## bare W(110), H2O adsorbed on a full inhibitor layer of N,N-dimethylaniline (bound by PhNMe2 → C8H10N* + ½ H2; 2.0 per nm²), 1.48 nm² cell, gas at 10 Pa
transition-state theory on optB88-vdW//r2SCAN+rVV10 results
remark: r2SCAN+rVV10 missed its lab check on layers' densities and losses
log10 of the equilibrium fractional coverage by the intact molecule, ignoring reactions (250 °C): -7.2

## a-Al2O3 with 7.2 F/nm², reaction HfCl4 → HfCl3* + Cl* at a full inhibitor layer of (dimethylamino)trimethylsilane (bound by SiMe3(NMe2) → SiMe3(NMe2)*; 0.9 per nm²), in-plane cell area 1.11 nm²
HSE06-D3(BJ)//r2SCAN+rVV10 results
remark: not checked against measurements; one patch of a glass that a learned potential made; the slab has a lower form
reaction energy (from the separated reactants to the adsorbed products): -1.48 eV

## amorphous HfO2 with 6.7 OH per nm², reaction O-H* + Hf(NMe2)4 → O-Hf(NMe2)3* + HNMe2 (Hf(NMe2)4 = tetrakis(dimethylamido)hafnium) at a full inhibitor layer of imidazole (bound by imidazole + OH* → C3H3N2* + H2O; 3.3 per nm²), less one molecule per cell,, 1.19 nm² cell, gas at 10 Pa
transition-state theory on optB88-vdW//r2SCAN+rVV10 results
remark: not checked against measurements; from a constrained structure, not a true saddle; one patch of a glass that a learned potential made; with estimated vibrations
log10 of the rate constant of the reaction from the adsorbed state in s⁻¹ (250 °C): 8.3

## bare Ru(0001) slab, reaction [C4H9S]* + HfCp2Me2 → Me* + [C4H9S]Hf(C5H5)2Me (HfCp2Me2 = bis(cyclopentadienyl)dimethylhafnium) at a full inhibitor layer of butanethiol (bound by BuSH → C4H9S* + ½ H2; 5.7 per nm²), less one molecule per cell,, 1.57 nm² surface unit cell, gas-phase pressure of 10 Pa
transition-state theory on optB88-vdW//r2SCAN+rVV10 results
remark: not checked against measurements; a higher saddle may lie on the way; from a constrained structure, not a true saddle; with estimated vibrations
log10 of the rate constant of the reaction from the adsorbed state in s⁻¹ (250 °C): -17.9

## pristine TiN(100), reaction C2H3O2* + H2 → AcOH + H* at a full inhibitor layer of acetic acid (bound by AcOH → C2H3O2* + ½ H2; 5.6 per nm²), 1.78 nm² surface unit cell, gas-phase pressure of 10 Pa
transition-state theory on rev-vdW-DF2//r2SCAN+rVV10 results
remark: r2SCAN+rVV10 missed its lab check on layers' densities and losses
Arrhenius activation energy of desorption of the gaseous product (250 °C): 1.66 eV
log10 of the rate constant of desorption of the gaseous product in s⁻¹ (250 °C): 1.9

## bare Co(0001) slab, reaction CoCp(CO)2 → Co(CO)2* + C5H5* (CoCp(CO)2 = dicarbonyl(cyclopentadienyl)cobalt) at a full inhibitor layer of aniline (bound by aniline → C6H6N* + ½ H2; 2.0 per nm²), less one molecule per cell,, 1.47 nm² surface unit cell, gas-phase pressure of 10 Pa
transition-state theory on optB88-vdW//r2SCAN+rVV10 results
remark: not checked against measurements; from a constrained structure, not a true saddle; other bonds change too; the product can fall back, so it assumes a further step that takes 1 s; with estimated vibrations
log10 of the net rate per site in s⁻¹, ignoring competing reactions (150 °C): -10.2
log10 of the net rate per site in s⁻¹, ignoring competing reactions (250 °C): -8.2
log10 of the net rate per site in s⁻¹, ignoring competing reactions (350 °C): -6.8

## bare Cu(111), reaction [C6H13S]* + Ru(tmm)(CO)3 → [C6H13S]Ru(tmm)(CO)2* + CO (Ru(tmm)(CO)3 = tricarbonyl(trimethylenemethane)ruthenium) at a full inhibitor layer of hexanethiol (bound by HexSH → C6H13S* + ½ H2; 6.1 per nm²), less one molecule per cell,, 1.48 nm² cell, gas at 10 Pa
transition-state theory on optB88-vdW//r2SCAN+rVV10 results
remark: not checked against measurements; a structure isn't fully relaxed; from a constrained structure, not a true saddle; with estimated vibrations
log10 of the rate constant of the reaction from the adsorbed state in s⁻¹ (250 °C): -21.0
log10 of the reaction probability per collision (250 °C): -32.4

## SiC (4H polytype, (0001) surface, one H bound to each top Si), reaction Si-H* + Ru(dmbd)(CO)3 → Si-Ru(CO)3(dmbd·H)* (Ru(dmbd)(CO)3 = tricarbonyl(2,3-dimethylbutadiene)ruthenium), in-plane cell area 0.98 nm²
r2SCAN+rVV10 results
remark: not checked against measurements; on the hexagonally stacked one of this polytype's two terraces
reaction energy (from the separated reactants to the adsorbed products): 1.26 eV

## OH-covered wurtzite CoO(0001) (5.7 bridging OH/nm²) as a model for the native oxide on Co, reaction C6H11O* + H2 → C6H12O + H* at a full inhibitor layer of 3-hexyne (bound by hexyne + H* → C6H11*; 2.8 per nm²), in-plane cell area 1.40 nm²
r2SCAN+rVV10 results
length of the new H-Co bond in the product: 1.60 Å

## hydroxylated α-cristobalite SiO2(101) (4.9 single silanols/nm²), reaction Ru(tmm)(CO)3 → Ru(tmm)(CO)2* + CO (Ru(tmm)(CO)3 = tricarbonyl(trimethylenemethane)ruthenium) at a full inhibitor layer of (dimethylamino)trimethylsilane (bound by SiMe3(NMe2) + H* → SiC3H9* + C2H7N; 2.5 per nm²), 1.63 nm² surface unit cell, gas-phase pressure of 10 Pa
transition-state theory on optB88-vdW//r2SCAN+rVV10 results
remark: not checked against measurements; with estimated vibrations
Arrhenius activation energy of the reaction from the adsorbed state (250 °C): 2.52 eV
log10 of the rate constant of the reaction from the adsorbed state in s⁻¹ (250 °C): -10.6
log10 of the reverse rate constant in s⁻¹ (250 °C): 9.3
log10 of the reaction probability per collision (250 °C): -23.2

## Si(100)-(2×1) with H-Si-Si-H surface dimers (one H per dimer atom), reaction Hf(OiPr)4 → HfC12H28O4(H)* (in which the surface's Si-H bond parts, with what it took from the surface in brackets; Hf(OiPr)4 = tetraisopropoxohafnium), in-plane cell area 2.36 nm²
ωB97M-V//r2SCAN+rVV10 results
remark: not checked against measurements; other bonds change too
reaction energy (from the separated reactants to the adsorbed products): -0.70 eV

## distorted cubic TaN(100), bare, reaction Hf(NMe2)4 → Hf(NMe2)3* + NMe2* (Hf(NMe2)4 = tetrakis(dimethylamido)hafnium) at a full inhibitor layer of 3-hexyne (bound by hexyne → C6H9* + ½ H2; 3.2 per nm²), less one molecule per cell,, in-plane cell area 1.54 nm²
r2SCAN+rVV10 results
remark: not checked against measurements; its electronic state is in doubt; the ideal slab's distortion is peculiar to this cell
reaction energy (from the separated reactants to the adsorbed products): -0.18 eV

## bare Pt(111) slab, HfCl4 adsorbed on a full inhibitor layer of pyridine (bound by pyridine → C5H4N* + ½ H2; 4.2 per nm²), 1.67 nm² surface unit cell, gas-phase pressure of 10 Pa
transition-state theory on rev-vdW-DF2//r2SCAN+rVV10 results
remark: not checked against measurements; with estimated vibrations
log10 of the equilibrium fractional coverage by the intact molecule, ignoring reactions (250 °C): -9.7

## amorphous WO3 with 4.1 OH per nm² (a model of tungsten's native oxide), carrying the product of O-H* + Mo(MeCp)(CO)2(NO) → O-Mo(CO)2(NO)* + MeCpH, reaction Mo(CO)2(NO)* + H2 → MoH(CO)2(NO)* + H* (with that H on an atom that held the fragment), 1.46 nm² cell, gas at 10 Pa
transition-state theory on optB88-vdW//r2SCAN+rVV10 results
remark: not checked against measurements; a lower path may exist; includes a rearrangement of the surface; one patch of a glass that a learned potential made; the path was followed in a higher electronic state; the precursor's own reaction is doubtful; with estimated vibrations
log10 of the rate constant of the reaction from the adsorbed state in s⁻¹ (250 °C): 1.1

## amorphous MoO3 with 4.1 OH per nm² (a model of molybdenum's native oxide), reaction O-H* + Ru(PhEt)(Et-chd) → O-Ru(PhEt)(Et-chd·H)* (Ru(PhEt)(Et-chd) = (1-ethyl-1,4-cyclohexadiene)(ethylbenzene)ruthenium), 1.46 nm² cell
HSE06-D3(BJ)//r2SCAN+rVV10 results
remark: not checked against measurements; one patch of a glass that a learned potential made
reaction energy (from the separated reactants to the adsorbed products, with the surface annealed): -1.75 eV

## bare Mo(110) slab, reaction AlCl3 → AlCl2* + Cl* at a full inhibitor layer of butanethiol (bound by BuSH → C4H9S* + ½ H2; 5.9 per nm²), 1.54 nm² surface unit cell, gas-phase pressure of 10 Pa
transition-state theory on r2SCAN+rVV10 results
remark: not checked against measurements; from a constrained structure, not a true saddle; the inhibitors move aside, over an unknown barrier; the top may be a constrained point on the way into the layer; with estimated vibrations
log10 of the prefactor of the reaction from the adsorbed state in s⁻¹ (250 °C): 12.6
log10 of the rate constant of the reaction from the adsorbed state in s⁻¹ (250 °C): -12.9

## bare W2N(001) (tetragonal, β-Mo2N-type), reaction MoO2Cl2 → MoO2Cl* + Cl* at a full inhibitor layer of (dimethylamino)trimethylsilane (bound by SiMe3(NMe2) → SiC5H14N* + ½ H2; 2.0 per nm²), less one molecule per cell,, in-plane cell area 1.46 nm²
r2SCAN+rVV10 results
remark: its electronic state is in doubt; the slab has a lower form
reacting Mo-Cl distance at the transition state: 3.13 Å
reacting Mo-W distance at the transition state: 3.15 Å
reacting Cl-W distance at the transition state: 2.46 Å

## pristine NiAl(110), reaction Ru(dmbd)(CO)3 → C9H9O3Ru* + H* (by C-H scission; Ru(dmbd)(CO)3 = tricarbonyl(2,3-dimethylbutadiene)ruthenium), 0.92 nm² surface unit cell, gas-phase pressure of 10 Pa
transition-state theory on r2SCAN+rVV10 results
remark: this method missed its lab check on sticking probabilities; assumes that the H is carried off; other bonds change too; the adsorbed molecule has a nearly broken bond; with estimated vibrations
log10 of the net rate per site in s⁻¹, ignoring competing reactions (150 °C): 0.6
log10 of the net rate per site in s⁻¹, ignoring competing reactions (250 °C): 2.5
log10 of the net rate per site in s⁻¹, ignoring competing reactions (350 °C): 1.7
log10 of the net rate per site in s⁻¹, ignoring competing reactions (450 °C): 1.0

## amorphous Si3N4 with 4.3 NH2 and 4.3 NH per nm², carrying the product of N-H* + Ru(cymene)(chd) → N-Ru(cymene)(chd·H)*, reaction Ru(cymene)(chd·H)* + H2 → RuH(cymene)(chd·H)* + H* (with that H on an atom that held the fragment), in-plane cell area 1.16 nm²
rev-vdW-DF2//r2SCAN+rVV10 results
remark: not checked against measurements; a lower path may exist; its edge-sharing tetrahedra may be unusually reactive; one patch of a glass that a learned potential made; the reference surface relaxed to a lower form; the slab has a lower form; the surface rearranged as it relaxed
activation barrier (from the adsorbed state): 1.09 eV
transition-state energy (relative to the separated reactants): 0.98 eV

## Cu2O(100) with 5.6 bridging OH per nm² (a model of copper's native oxide), carrying the product of O-H* + Ru(EtCp)(NC4H4) → O-Ru(EtCp)* + pyrrole, H2 adsorbed, 1.43 nm² surface unit cell, gas-phase pressure of 10 Pa
transition-state theory on r2SCAN+rVV10 results
remark: not checked against measurements; the precursor's own reaction is doubtful
log10 of the equilibrium fractional coverage by the intact molecule, ignoring reactions (250 °C): -7.7

## Si0.5Ge0.5(100)-(2×1) slab with one H adsorbed on each atom of the surface dimers, reaction Si-H* + HfCp(NMe2)3 → Si-Hf(C5H5)(NMe2)2* + HNMe2 (HfCp(NMe2)3 = (cyclopentadienyl)tris(dimethylamido)hafnium), in-plane cell area 1.22 nm²
r2SCAN+rVV10 results
remark: not checked against measurements; one random arrangement of the alloy
reaction energy (from the separated reactants to the adsorbed products): -0.61 eV
reaction energy (from the separated reactants to the separated products): -0.17 eV
desorption energy of the gaseous product: 0.44 eV

## bare CoSi2(111), ending in a Si-Co-Si trilayer, reaction [C5H14NSi]* + Ru(tmm)(CO)3 → [C5H14NSi]Ru(tmm)(CO)2* + CO (Ru(tmm)(CO)3 = tricarbonyl(trimethylenemethane)ruthenium) at a full inhibitor layer of (dimethylamino)trimethylsilane (bound by SiMe3(NMe2) → SiC5H14N* + H*; 2.7 per nm²), 1.10 nm² cell, gas at 10 Pa
transition-state theory on rev-vdW-DF2//r2SCAN+rVV10 results
remark: not checked against measurements; from a constrained structure, not a true saddle; with estimated vibrations
log10 of the rate constant of the reaction from the adsorbed state in s⁻¹ (250 °C): -23.8